Simulation summary

formula; space group; method; mixing energy relative to ScRh4In3 and ScPt4In3 in the R-3m structure [meV per atom]
monoclinic ScRh2Pt2In3; Cm; DFT-PBEsol; -2.261